Simulation summary

[vdW-DF-C09] cubic AgIn (Pm-3m): density of electronic states g(E) within roughly 0.2 eV on either side of the Fermi level = 0.387 states/eV per atom, average electron speed at the Fermi level = 12.08 10⁵ m/s, elastic modulus C11 = 64.07 GPa, elastic modulus C12 = 79.44 GPa, elastic modulus C44 = 8.85 GPa
[DFT (PBE)] rock-salt TiC (Fm-3m), +2% axial strain along [001] at fixed cross-section: density of electronic states g(E) within roughly 0.2 eV on either side of the Fermi level = 0.154 states/eV per atom, average electron speed at the Fermi level = 5.592 10⁵ m/s, total energy per atom referenced to zero strain = 5.826 meV per atom, σ (uniaxial, tension positive) = 9.103 GPa
[PBE+D3(BJ)] hexagonal NbPI (P-6m2), fixed NbPBr cell: density of electronic states g(E) within roughly 0.2 eV on either side of the Fermi level = 0.383 states/eV per atom
[SCAN] PtInAl2 (P-3m1): density of electronic states g(E) within roughly 0.2 eV on either side of the Fermi level = 0.303 states/eV per atom, average electron speed at the Fermi level = 9.663 10⁵ m/s
[DFT (PBE)] trigonal InAlNSb (P3m1), +2% [0001] uniaxial strain: density of electronic states g(E) within roughly 0.2 eV on either side of the Fermi level = 0.245 states/eV per atom, σ (uniaxial, tension positive) = 2.169 GPa
[DFT (PBE)] monoclinic PtPd3Ge4 (Pm): density of electronic states g(E) within roughly 0.2 eV on either side of the Fermi level = 0.290 states/eV per atom
[DFT (PBEsol)] tetragonal NbCo2Pt (P4/mmm), -1% [110] uniaxial strain: density of electronic states g(E) within roughly 0.2 eV on either side of the Fermi level = 0.541 states/eV per atom, average electron speed at the Fermi level = 3.054 10⁵ m/s, spin polarization around the Fermi energy = -32.77 %, highest spin magnetic moment among all atomic sites = 0.452 Bohr magnetons, total energy per atom referenced to zero strain = 1.686 meV per atom, σ (uniaxial, tension positive) = -4.087 GPa
[DFT (PBE)] Au2PbPAs (Amm2), on the lattice of Au2PbPSb: density of electronic states g(E) within roughly 0.2 eV on either side of the Fermi level = 0.453 states/eV per atom
[DFT-LDA] hexagonal TiAl (P-6m2): density of electronic states g(E) within roughly 0.2 eV on either side of the Fermi level = 1.304 states/eV per atom, average electron speed at the Fermi level = 2.862 10⁵ m/s
[revPBE] monoclinic CoNiB2 (P21/m): density of electronic states g(E) within roughly 0.2 eV on either side of the Fermi level = 0.464 states/eV per atom
[DFT (PBE)] cubic Sr2TiNbO6 (Fm-3m): density of electronic states g(E) within roughly 0.2 eV on either side of the Fermi level = 0.204 states/eV per atom
[r2SCAN meta-GGA] tetragonal TaAg (P4/nmm), shear strain of +1.5% between the [110] and [001] directions: density of electronic states g(E) within roughly 0.2 eV on either side of the Fermi level = 0.774 states/eV per atom, average electron speed at the Fermi level = 4.385 10⁵ m/s, total energy per atom referenced to zero strain = 0.956 meV per atom, shear stress σs = 1.173 GPa
[DFT-LDA] trigonal SnReSSe3 (P3m1), (0001) in-plane biaxial strain of -3%: density of electronic states g(E) within roughly 0.2 eV on either side of the Fermi level = 0.666 states/eV per atom
[DFT (PBE)] tetragonal V2Se5 (I4/mmm), 1.5 GPa: density of electronic states g(E) within roughly 0.2 eV on either side of the Fermi level = 0.745 states/eV per atom
[DFT (PBE)] tetragonal Pd2NiGe2Si (P-4m2), (001) in-plane biaxial strain of -2.4%: density of electronic states g(E) within roughly 0.2 eV on either side of the Fermi level = 0.283 states/eV per atom
[DFT (PBE)] tetragonal Mg2Al5 (I4/mmm), fixed In2Al5 cell (remark: doubtful: the cell isn't fully relaxed): density of electronic states g(E) within roughly 0.2 eV on either side of the Fermi level = 0.395 states/eV per atom
[r2SCAN+D3(BJ)] monoclinic NbWS4 (Cm), ε_biax = +2% in the (100) plane, all other strains zero: density of electronic states g(E) within roughly 0.2 eV on either side of the Fermi level = 0.372 states/eV per atom, total energy per atom referenced to zero strain = 12.49 meV per atom, mean biaxial stress (tension positive) = 5.332 GPa
[DFT (PBE)] FeI2, two-dimensional crystal, isotropic in-plane strain of +1.2%: density of electronic states g(E) within roughly 0.2 eV on either side of the Fermi level = 1.152 states/eV per atom, spin polarization around the Fermi energy = -99.99 %, highest spin magnetic moment among all atomic sites = 3.460 Bohr magnetons, total energy per atom referenced to zero strain = 1.839 meV per atom, mean in-plane 2D stress (positive = tensile) = 0.484 N/m
[DFT (PBE)] orthorhombic HfZrSi4 (Amm2), fixed HfTiSi4 cell: density of electronic states g(E) within roughly 0.2 eV on either side of the Fermi level = 0.197 states/eV per atom
[DFT (PBE)] tetragonal Nd2PdO4 (I4/mmm), fixed Nd2CuO4 cell (remark: doubtful): density of electronic states g(E) within roughly 0.2 eV on either side of the Fermi level = 0.397 states/eV per atom, spin polarization around the Fermi energy = 59.45 %
[DFT-LDA] cubic Li2PdAu (Fm-3m): density of electronic states g(E) within roughly 0.2 eV on either side of the Fermi level = 0.213 states/eV per atom, average electron speed at the Fermi level = 10.95 10⁵ m/s
[WC+SOC] tetragonal PtSi (P4/nmm): density of electronic states g(E) within roughly 0.2 eV on either side of the Fermi level = 0.135 states/eV per atom
[DFT (PBEsol)] rhombohedral CaLa2HfZn4 (R-3m): density of electronic states g(E) within roughly 0.2 eV on either side of the Fermi level = 0.959 states/eV per atom
[rSCAN] SnSTe (R3m), at 2 GPa: density of electronic states g(E) within roughly 0.2 eV on either side of the Fermi level = 0.547 states/eV per atom, average electron speed at the Fermi level = 6.758 10⁵ m/s